Calculated properties

Q: What does LAK on r²SCAN geometries give for an O atom (bonded to 1 Ga and 3 Zn; 2.82 Å from the defect) at an O vacancy holding one H (charge -1; as H on metal; the missing O was bonded to 2 In and 2 Zn; nearest metals Zn at 2.1 Å, In at 2.2 Å, In at 2.3 Å, Zn at 2.3 Å and Ga at 3.4 Å) in amorphous InGaZnO4 of low density (5.24 g/cm³) (remark: such values missed their lab check; a learned potential made the glass; it may ionize in a larger cell; metals trap two of the electrons, and in HSE06 such forms are almost never as stable as charge +1)?
A: The electric quadrupole coupling constant C_Q of the O-17 nucleus is -2.84 MHz.

Q: What does r2SCAN give for an O atom (bonded to 3 Ga; 3.69 Å from the defect) (the lower in coupling of 2 such) at interstitial H (charge -1; as H on metal; nearest metals Ga at 1.5 Å, Ga at 2.9 Å, Ga at 2.9 Å, Ga at 3.0 Å and Ga at 3.3 Å) in a-Ga2O3 (remark: such values missed their lab check; a learned potential made the glass; usually not the lowest form at this charge)?
A: The electric quadrupole coupling constant C_Q of the O-17 nucleus is 5.01 MHz and the asymmetry parameter η of the electric field gradient tensor is 0.59.